formula  case  theory  remark  result
bare Cu(111)  reaction C6H5S* + H2O → PhSH + OH* at a full inhibitor layer of benzenethiol (bound by PhSH → C6H5S* + ½ H2; 5.4 per nm²), 1.48 nm² cell  RPBE//r2SCAN+rVV10  r2SCAN+rVV10 missed its lab check on layers' densities and losses  transition-state energy (relative to the separated reactants) 1.19 eV; reaction energy (from the separated reactants to the adsorbed products) 0.74 eV; reaction energy (from the separated reactants to the separated products) -1.59 eV; desorption energy of the gaseous product -2.33 eV
bare NiAl(110)  reaction Ru(EtCp)2 → C14H17Ru* + H* (by C-H scission; Ru(EtCp)2 = bis(ethylcyclopentadienyl)ruthenium) at a full inhibitor layer of aniline (bound by aniline → C6H6N* + ½ H2; 4.3 per nm²), 0.92 nm² cell  rev-vdW-DF2//r2SCAN+rVV10  not checked against measurements; from a constrained structure, not a true saddle  transition-state energy (relative to the separated reactants) 3.32 eV; activation barrier (from the adsorbed state) 4.01 eV; shift of the transition-state energy by the inhibitor (inhibited less uninhibited surface, each at its best site) 3.30 eV